{"compound": "ordered CuGaSe0.5Te1.5", "space_group": "Cm, #8", "method": "r²SCAN", "density ρ [g/cm3]": 5.812, "average distance from each atom to its closest neighbor [angstrom]": 2.494, "unit-cell edge length a [angstrom]": 11.80, "lattice parameter b [angstrom]": 8.417, "unit-cell edge length c [angstrom]": 8.380, "∠(a, c) of the conventional cell [degrees]": 90.27}